Simulation summary

Ta-Nb-Rh compound Ta4NbRh in Cmmm | r2SCAN | phonon energy at 50% accumulation of the 77 K electrical resistivity 17 meV
SnSi2As4 in P-42m | r2SCAN | root-mean-square displacement of Sn along one axis at 298 K 0.096 Å | root-mean-square displacement of Si along one axis at 298 K 0.097 Å | root-mean-square displacement of As along one axis at 298 K 0.100 Å
In4Se3S2 in C2/m, calculated at 300 K | r2SCAN+rVV10 (remark: metallic, and in good metals electrons carry most of the heat; the lattice part leaves out scattering by electrons, so may be too high) | a-axis phonon thermal conductivity κ_ph 1.3 W m⁻¹ K⁻¹ | κ_L along b 2.2 W m⁻¹ K⁻¹ | κ_lat (c axis) 1.1 W m⁻¹ K⁻¹
Ti-Mn-Ir-Sn compound TiMnIrSn in F-43m | r2SCAN | mean on-site interatomic force constant (IFC) for Ti 121 N/m | mean on-site interatomic force constant (IFC) for Mn 96 N/m | mean on-site interatomic force constant (IFC) for Ir 121 N/m | mean on-site interatomic force constant (IFC) for Sn 183 N/m
ZrGeTe3Se in Cmc21, holes | r2SCAN + spin-orbit coupling (remark: The undoped crystal's own electrons and holes change the coefficient by 10 μV/K or more up to 10¹⁸ per cm³ at 600 K and up to 10¹⁹ at 900 K, and the second set's often at heavier doping and lower temperature too. Those values hang on the gap, and on giving electrons and holes the same relaxation time. r2SCAN usually makes a gap too narrow. HSE06 gives these bands a gap of 0.84 eV) | thermopower S with 1e+18 carriers/cm³ at 900 K 51 μV K⁻¹ | thermopower S with 1e+19 carriers/cm³ at 900 K 306 μV K⁻¹ | thermopower S with 1e+20 carriers/cm³ at 900 K 227 μV K⁻¹ | thermopower S with 1e+21 carriers/cm³ at 900 K 96 μV K⁻¹
ZnGa2Te2S2 in P1 | r2SCAN (remark: signs depend on the cell's orientation) | second-harmonic generation coefficient d14 -48.0 pm/V | second-harmonic generation coefficient d23 -21.0 pm/V | second-harmonic generation coefficient d32 13.7 pm/V | second-harmonic generation coefficient d22 -13.3 pm/V | second-harmonic generation coefficient d33 12.8 pm/V | second-harmonic generation coefficient d12 8.52 pm/V
HfP2S6 in R3, at 600 K | r2SCAN+rVV10 | κ-weighted median phonon group velocity for transport along the least conductive direction 1.5 km/s | median lifetime of heat-carrying phonons along the direction of lowest thermal conductivity 25 ps
lanthanum germanide LaGe in Cmcm | r2SCAN | superconducting transition temperature for μ* = 0.10 1.4 K | superconducting transition temperature for μ* = 0.16 0.36 K